gaseous bis(1-dimethylamino-2-propoxo)nickel (Ni(dmap)2), C atom (bonded to 3 H and C; one of 2 alike), isolated, in vacuum | r²SCAN+rVV10 | carbon–hydrogen bond length: 1.09 Å | bonded C–C distance: 1.52 Å
bare NiSi(010), in the setting Pnma, whose b is the shortest axis, C atom (bonded to 3 H and C) of intact adsorbed EtSH, coverage 0.89 per nm² | r²SCAN+rVV10 (remark: the thin slab distorts; the surface is metastable, as it has a lower form; at best metastable, as a reacted form is lower) | carbon–hydrogen bond length: 1.09 Å | bonded C–C distance: 1.51 Å | z coordinate relative to the highest non-hydrogen atom of the slab without adsorbate: 3.5 Å
H-capped Si(111) with H bonded 1:1 to the top-layer Si atoms, C atom (in C5H9O2; bonded to H and 2 C) of reacted acetylacetone (enol) (turned into C5H9O2 (with H from the slab, on Si)), surface coverage 0.87 nm⁻² | r²SCAN+rVV10 (remark: other products may be lower) | carbon–hydrogen bond length: 1.08 Å | shortest C–C bond length: 1.34 Å | maximum C–C bond length: 1.50 Å | z coordinate relative to the highest non-hydrogen atom of the slab without adsorbate: 3.3 Å
hydroxylated monoclinic HfO2(-111), with 2.3 terminal OH and 2.3 bridging OH per nm², C atom (in CH3O3S; bonded to 3 H and S) of reacted MeSO3H (split into CH3O3S (on Hf) and H (on O)), coverage 0.76 per nm² | r²SCAN+rVV10 (remark: other products may be lower) | carbon–hydrogen bond length: 1.09 Å | carbon–sulfur bond length: 1.76 Å | z coordinate relative to the highest non-hydrogen atom of the slab without adsorbate: 2.6 Å
α-cristobalite SiO2(101) with 2.4 OSiMe3 and 2.4 OH per nm², surface C atom (bonded to 3 H, and to C of the adsorbate; 1.4 Å below the adsorbate-free surface's top heavy atom) beside reacted hexafluoroacetylacetone (enol) (turned into C6H5F6O2 (with CH3 from the slab, on Si)), coverage 0.61 per nm² | r²SCAN+rVV10 (remark: one of several forms of this termination; other products may be lower) | carbon–hydrogen bond length: 1.09 Å | length of the C–C bond to the adsorbate: 1.52 Å
bare (111)-oriented copper surface, C atom (in C2H5Zn; bonded to 2 H, C and Zn) of reacted ZnEt2 (split into C2H5Zn (on Cu) and C2H5 (on Cu)), surface coverage 0.67 nm⁻² | r²SCAN+rVV10 (remark: other products may be lower) | carbon–hydrogen bond length: 1.09 Å | bonded C–C distance: 1.53 Å | carbon–zinc bond length: 1.96 Å | z coordinate relative to the highest non-hydrogen atom of the slab without adsorbate: 3.9 Å
Ru(0001), with a quarter layer of O in hcp hollows (2×2), C atom (bonded to H, C and N; C-C 1.36 Å, C-N 1.38 Å) of intact adsorbed imidazole, coverage 0.99 per nm² | r²SCAN+rVV10 | carbon–hydrogen bond length: 1.08 Å | z coordinate relative to the highest non-hydrogen atom of the slab without adsorbate: 1.9 Å
bare Si0.5Ge0.5(100), with buckled dimers (p(2×2)), C atom (bonded to H and 2 C; one of 3 alike) of intact adsorbed pyridine, coverage 0.82 per nm² | r²SCAN+rVV10 (remark: one random arrangement of the alloy) | carbon–hydrogen bond length: 1.08 Å | shortest C–C bond length: 1.38 Å | maximum C–C bond length: 1.39 Å | z coordinate relative to the highest non-hydrogen atom of the slab without adsorbate: 3.2 Å
pristine (110) facet of rutile-type TiO₂, C atom (in C3H9Si; bonded to 3 H and Si; C-Si 1.87 Å) of the adsorbed product of the step SiMe3(NMe2) → SiMe3* + NMe2*, surface coverage 0.87 nm⁻² | r²SCAN+rVV10 (remark: the product may have lower forms) | carbon–hydrogen bond length: 1.09 Å | z coordinate relative to the highest non-hydrogen atom of the slab without adsorbate: 1.8 Å
bare RuAl(110) surface, C atom (bonded to 3 H and S) of intact adsorbed MeSH, surface coverage 1.00 nm⁻² | r²SCAN+rVV10 (remark: at best metastable, as a reacted form is lower) | carbon–hydrogen bond length: 1.09 Å | carbon–sulfur bond length: 1.83 Å | z coordinate relative to the highest non-hydrogen atom of the slab without adsorbate: 3.3 Å
gaseous bis(tert-butylimido)bis(dimethylamido)molybdenum (Mo(NtBu)2(NMe2)2), C atom (bonded to 3 H and C; one of 6 alike), isolated, in vacuum | r²SCAN+rVV10 | carbon–hydrogen bond length: 1.09 Å | bonded C–C distance: 1.53 Å
β-Si3N4(0001) with 6.0 NH2 and 6.0 NH per nm², C atom (in C7H14HfN3; bonded to H, 2 C and Hf; one of 5 alike) of the adsorbed product of the step N-Hf(C5H5)(NMe2)2* + N2H4 → N-Hf(C5H5)(NMe2)(NHNH2)* + HNMe2 (earlier: HfCp(NMe2)3 binds at N-H and loses NMe2 as HNMe2), coverage 0.67 per nm² | r²SCAN+rVV10 (remark: the product may have lower forms) | carbon–hydrogen bond length: 1.08 Å | bonded C–C distance: 1.42 Å | carbon–hafnium bond length: 2.49 Å | z coordinate relative to the highest non-hydrogen atom of the slab without adsorbate: 4.0 Å
TiN(111) with a mixed O/OH termination (O:OH = 2:1) filling all sites of the next N layer, C atom (bonded to 2 H, C and Al; one of 3 alike) of intact adsorbed AlEt3, surface coverage 1.08 nm⁻² | r²SCAN+rVV10 (remark: an idealized termination) | carbon–hydrogen bond length: 1.10 Å | bonded C–C distance: 1.54 Å | carbon–aluminum bond length: 2.01 Å | z coordinate relative to the highest non-hydrogen atom of the slab without adsorbate: 2.7 Å
Mo(110), with half a layer of O in threefold hollows (2×1), C atom (bonded to H, 2 C and Co; one of 5 alike) of intact adsorbed CoCp(CO)2, coverage 0.89 per nm² | r²SCAN+rVV10 | carbon–hydrogen bond length: 1.08 Å | bonded C–C distance: 1.42 Å | carbon–cobalt bond length: 2.09 Å | z coordinate relative to the highest non-hydrogen atom of the slab without adsorbate: 2.8 Å
hydroxylated α-Al₂O₃(0001) slab carrying 15.3 bridging OH groups per square nanometer of surface, C atom (in C2H6AlO3; bonded to 3 H and Al) of the adsorbed product of the step O-AlMe2* + O3 → O-AlMe(CH2-OOOH)* (earlier: AlMe3 monomer binds at O-H and loses Me as CH4), surface coverage 0.73 nm⁻² | r²SCAN+rVV10 (remark: the product may have lower forms) | carbon–hydrogen bond length: 1.10 Å | carbon–aluminum bond length: 1.99 Å | z coordinate relative to the highest non-hydrogen atom of the slab without adsorbate: 2.7 Å
HZO (HfZrO₄) in Pc, monoclinic, Hᵢ-C_O, polar orthorhombic phase, alternating Hf and Zr (001) planes, +3 charge state, 3-fold coordinated O site, C1 symmetry | HSE06 at r²SCAN's lattice (remark: the structure may be metastable in r2SCAN) | bond length r(C–H) in the defect centre: 1.094 Å
bare (110)-oriented tungsten surface, C atom (bonded to H and 2 C, and to 2 W of the surface; C-C 1.44 to 1.45 Å, C-surface W 2.56 to 2.57 Å) of intact adsorbed PhSH, surface coverage 0.88 nm⁻² | r²SCAN+rVV10 (remark: at best metastable, as a reacted form is lower) | carbon–hydrogen bond length: 1.08 Å | z coordinate relative to the highest non-hydrogen atom of the slab without adsorbate: 2.3 Å
gaseous (benzene)(1,3-cyclohexadiene)ruthenium (Ru(C6H6)(chd)), C atom (bonded to H, 2 C and Ru; C-C 1.42 to 1.43 Å, C-Ru 2.13 Å; one of 2 alike), isolated molecule | r²SCAN+rVV10 | carbon–hydrogen bond length: 1.08 Å
gaseous trimethylindium (InMe3), C atom (bonded to 3 H and In; one of 3 alike), isolated, in vacuum | r²SCAN+rVV10 | carbon–hydrogen bond length: 1.09 Å | carbon–indium bond length: 2.17 Å
bare (111)-oriented rhodium surface, C atom (in C6H18N3Sn; bonded to 3 H and N; one of 6 alike) of reacted Sn(NMe2)4 (split into C6H18N3Sn (on Rh) and C2H6N (on Rh)), surface coverage 1.01 nm⁻² | r²SCAN+rVV10 (remark: other products may be lower) | carbon–hydrogen bond length: 1.10 Å | carbon–nitrogen bond length: 1.47 Å | z coordinate relative to the highest non-hydrogen atom of the slab without adsorbate: 2.8 Å
bare C54-TiSi2(001), C atom (bonded to 3 H and S) of intact adsorbed MeSH, coverage 0.64 per nm² | r²SCAN+rVV10 (remark: the thin slab distorts; the surface is metastable, as it has a lower form) | carbon–hydrogen bond length: 1.09 Å | carbon–sulfur bond length: 1.82 Å | z coordinate relative to the highest non-hydrogen atom of the slab without adsorbate: 3.3 Å
Ge(100)-p(2×2) (clean, buckled dimers), C atom (in CH3AlCl; bonded to 3 H and Al) of reacted AlMe2Cl (split into CH3AlCl (on Ge) and CH3 (on Ge)), surface coverage 0.78 nm⁻² | r²SCAN+rVV10 (remark: other products may be lower) | carbon–hydrogen bond length: 1.09 Å | carbon–aluminum bond length: 1.95 Å | z coordinate relative to the highest non-hydrogen atom of the slab without adsorbate: 1.8 Å
gaseous (3-aminopropyl)triethoxysilane (APTES), C atom (bonded to 3 H and C; one of 3 alike), isolated molecule | r²SCAN+rVV10 | carbon–hydrogen bond length: 1.09 Å | bonded C–C distance: 1.51 Å
gaseous bis(acetylacetonato)palladium (Pd(acac)2), C atom (bonded to H and 2 C; one of 2 alike), isolated molecule | r²SCAN+rVV10 | carbon–hydrogen bond length: 1.08 Å | bonded C–C distance: 1.40 Å
AlN(10-10), with one NH2 on each top Al and one H on each top N, C atom (in C2H5Al; bonded to 2 H, C and Al) of the adsorbed product of the step N-H* + N-AlEt2* → (N)2AlEt* + C2H6 (earlier: AlEt3 monomer binds at N-H and loses Et as C2H6), coverage 1.08 per nm² | r²SCAN+rVV10 (remark: the product may have lower forms) | carbon–hydrogen bond length: 1.10 Å | bonded C–C distance: 1.54 Å | carbon–aluminum bond length: 1.97 Å | z coordinate relative to the highest non-hydrogen atom of the slab without adsorbate: 1.8 Å
bare Ir(111), C atom (bonded to 3 H and C; C-C 1.53 Å) of intact adsorbed AlEt3, coverage 0.98 per nm² | r²SCAN+rVV10 (remark: partly dissociated, with a bond stretched by over 18%) | carbon–hydrogen bond length: 1.09 Å | z coordinate relative to the highest non-hydrogen atom of the slab without adsorbate: 3.7 Å
bare amorphous InGaZnO4, C atom (bonded to H, 2 C and Mg; one of 2 alike) of intact adsorbed MgCp2, coverage 0.86 per nm² | r²SCAN+rVV10 (remark: one small patch, and a learned potential made the glass; partly dissociated, with a bond stretched by over 18%; at best metastable, as a reacted form is lower) | carbon–hydrogen bond length: 1.09 Å | shortest C–C bond length: 1.41 Å | maximum C–C bond length: 1.42 Å | carbon–magnesium bond length: 2.40 Å | z coordinate relative to the highest non-hydrogen atom of the slab without adsorbate: 1.1 Å